| crystal | space group | case | functional | remark | isotropic part of the zinc-67 hyperfine coupling [MHz] | ⁶⁷Zn dipolar hyperfine coupling T (A∥ = a_iso + 2T) [MHz] |
|---|---|---|---|---|---|---|
| wurtzite ZnO | P63mc | Ag on Zn's site next to Sn on Zn's site, charge +2, spin 1/2, about C1 symmetry, nucleus: Zn with 4 O at 1.96 to 1.98 Å, 3.47 Å from the atom with the most spin | HSE06 hybrid DFT | the isotropic part lacks core polarization | -5.86 | -0.85 |